NbTe3, Ta dopant on a Nb site (TaNb) in a sheet, 1 in 8 by r2SCAN → unit-cell parameter a 3.676 Å, b 8.676 Å, distance between the outermost atomic planes 4.463 Å, avg. dopant–NN distance (8 neighbors) 2.894 Å, relative change in area per atom 0.118 %